DFT results

SiCl$_2$F$_2$ adspecies on the Si termination of NbSi$_2$(10-12)
functional: detailed balance with unit sticking on rev-vdW-DF2
remark: this method missed its lab check on binding energies
common logarithm of the desorption rate coefficient k$_{des}$ in s⁻¹ at 200 °C: 13.2
common logarithm of the desorption rate coefficient k$_{des}$ in s⁻¹ at 300 °C: 13.6
common logarithm of the desorption rate coefficient k$_{des}$ in s⁻¹ at 400 °C: 13.8

clean tungsten (110) versus OH-terminated amorphous SiO$_2$ (4.1 OH/nm²), initial uptake of bis(cyclopentadienyl)dimethylhafnium after the inhibitor butanal (100 Pa; a full layer wherever it stays), precursor supplied at 10 Pa
functional: transition-state theory on optB88-vdW//r²SCAN+rVV10 (no better than guessing on published processes)
remark: r2SCAN+rVV10 missed its lab check on sticking probabilities; first steps on ideal surfaces, not a film's selectivity; one patch of a glass that a learned potential made; the limits are for a further step that takes 1 s or no time; the slab has a lower form; this approach missed its lab check on selectivity; uptake on W(110) is rough
lower bound on the base-10 logarithm of the uptake rate on W(110) relative to SiO$_2$ at 350 °C: -5.5
upper bound of log_10(r_W(110)/r_SiO$_2$), r = uptake rate, at 350 °C: -4.0